First-principles data

formula  system  method  remark  result
amorphous In-Ga-Zn-O (In:Ga:Zn = 4:2:3)  O atom (bonded to 1 Ga and 1 Zn; to 1 Ga and 2 Zn without the defect; 3.37 Å from the defect) at an O vacancy (charge 0; the missing O was bonded to 2 In and 2 Zn; nearest metals In at 2.1 Å, Zn at 2.1 Å, Zn at 2.6 Å, In at 3.2 Å and In at 3.5 Å)  r2SCAN meta-GGA  such values missed their lab check; a learned potential made the glass; it may ionize in a larger cell; includes a lasting rearrangement of the glass  ¹⁷O QCC (C_Q) -4.14 MHz; asymmetry parameter η of the electric field gradient tensor 0.84
amorphous oxide of In and Zn in the atomic ratio 5:1  O atom (bonded to 3 In; 3.88 Å from the defect) at interstitial H (charge -1; as H on metal; nearest metals In at 1.9 Å, In at 1.9 Å, Zn at 2.8 Å, Zn at 2.9 Å and In at 3.1 Å)  LAK on r2SCAN geometries  such values missed their lab check; a learned potential made the glass; usually not the lowest form at this charge; includes a lasting rearrangement of the glass  ¹⁷O QCC (C_Q) 5.22 MHz
low-density a-InGaZnO$_{4}$ (ρ = 4.75 g/cm³)  O atom (bonded to 2 Ga and 1 Zn; 3.42 Å from the defect) at interstitial H (charge -1; as H on metal; nearest metals Ga at 1.6 Å, Zn at 2.1 Å, Ga at 3.2 Å, Zn at 3.4 Å and In at 3.7 Å)  LAK on r2SCAN geometries  such values missed their lab check; a learned potential made the glass; usually not the lowest form at this charge  ¹⁷O QCC (C_Q) 4.27 MHz
amorphous In-Ga-Zn-O (In:Ga:Zn = 2:1:1)  O atom (bonded to 2 In and 1 Ga at 1.85 to 2.18 Å), melt-quench model no. 5, without defects  r2SCAN meta-GGA  such values missed their lab check; a learned potential made the glass  ¹⁷O QCC (C_Q) 3.64 MHz; asymmetry parameter η of the electric field gradient tensor 0.54